{"compound": "Ag", "method": "PBE", "average band velocity magnitude at EF [10⁵ m/s]": 14.18, "polycrystalline shear modulus in the Voigt-Reuss-Hill approximation [GPa]": 28.77, "VRH-averaged elastic modulus E [GPa]": 78.22, "single-crystal elastic constant C11 [GPa]": 113.1, "single-crystal elastic constant C12 [GPa]": 82.63, "single-crystal elastic constant C44 [GPa]": 43.97, "measured": "shear modulus 30 GPa (polycrystal, annealed, commercial purity), Young's modulus 76 GPa (fcc, 293 K), C11 119 GPa (single crystal), C12 90.7 GPa (fcc, single crystal, 298 K), C44 46.1 GPa (single crystal)"}